Simulation summary

Q: What does r2SCAN+rVV10 give for an unsupported 4-cation-layer HfO$_2$ (001) slab cleaved from the tetragonal P42/nmc phase (indexed on a 3.6 × 3.6 × 5.2 Å cell, with 2 H2O taken up on each face per 25 Å² cell) (remark: not checked against measurements; the film left that phase as it relaxed, and what it became depends on the search)?
A: The mean cation–O bond length for 2-coordinate O at the surface is 2.01 Å, the average Bader charge on surface O atoms bonded to 2 cations is -1.26 e, the mean cation–O bond length for 3-coordinate O at the surface is 2.12 Å, the average Bader charge on surface O atoms bonded to 3 cations is -1.34 e, the mean cation–OH bond distance for 2-fold coordinated OH at the surface is 2.19 Å and the average net charge from Bader analysis of surface OH attached to 2 metal centers is -0.70 e.